Calculated properties

Q: What does HSE06+D3 give for CaI2 (P-3m1, #164)?
A: The calculated E_g^dir is 5.24 eV.

Task: estimate the B3LYP result for LaCuOSe (P4/nmm).
Answer: calculated E_g^dir 2.87 eV
In the lab, it shows a band gap of 2.8 eV (ZrCuSiAs type).

Task: estimate the HSE06 result for HfPtSn (F-43m).
Answer: calculated E_g^dir 2.46 eV

Task: estimate the DD-RSH-CAM result for CsTmCdTe3 (Cmcm, #63) (on the r2SCAN+rVV10 structure) (remark: 4f levels left out).
Answer: calculated E_g^dir 2.65 eV
Experimentally, CsTmCdTe3 (Cmcm) has a band gap of 2.01 eV (orthorhombic).